Calculated properties

Cs2GeCl5Br (I4mm, No. 107)
functional: PBEsol
mean electron effective mass: 0.55 electron masses